Simulation summary

crystal & symmetry & system & method & N(E) within ~0.2 eV of EF [states/eV per atom] \\
\hline
TaPd & P4/mmm & (110) surface, 7.9 Å film & LDA (VWN) & 1.201 \\
K2AlF6 & - & (10-10)-oriented film, around 10 Å in thickness, indices relative to the ordered structure's axes, outermost K exchanged for Na & DFT (PBEsol) & 1.389 \\